DFT results

ordered Cs1.5Rb0.5Te [P-4m2]
functional: r²SCAN
average electron effective mass: 0.33 mₑ

CsRbCaH4 [I4mm]
functional: GGA-PBEsol
average electron effective mass: 0.72 mₑ

ordered Hf0.5Ti0.5SnC2 [P3m1]
functional: MS0
average electron effective mass: 0.52 mₑ

Sr2BN2H [R-3m]
functional: DFT-LDA
remark: doubtful
average electron effective mass: 0.46 mₑ

cubic perovskite CsHgF3 [Pm-3m], (111)-plane biaxial strain: -1.2%
functional: r²SCAN
average electron effective mass: 0.35 mₑ

BaYO2Cl [P4mm]
functional: r²SCAN
average electron effective mass: 0.48 mₑ

BaBi2S6 [P-31m]
functional: r2SCAN+D3(BJ)
average electron effective mass: 0.68 mₑ

Sr2CuPdCl8 [Fmmm]
functional: r²SCAN
remark: not the ground state
average electron effective mass: 1.10 mₑ

FrRb2TaO4 [I-42m]
functional: r²SCAN
average electron effective mass: 0.46 mₑ

Sr2ZnO3 [Pnma]
functional: r²SCAN
average electron effective mass: 0.34 mₑ

MgZn4SeTe4 [Imm2]
functional: vdW-DF3-opt2
average electron effective mass: 0.10 mₑ

YLu5WO12 [P1]
functional: GGA-PBEsol
remark: doubtful
average electron effective mass: 2.89 mₑ

Li4HgN2 [R-3m]
functional: mBJ
average electron effective mass: 0.52 mₑ

RbCsK3F5 [Cm]
functional: r²SCAN
average electron effective mass: 0.50 mₑ

CsAlC2S6 [R-3]
functional: r²SCAN
remark: doubtful
average electron effective mass: 0.74 mₑ

La3YS8 [P1]
functional: vdW-DF-C09
average electron effective mass: 0.44 mₑ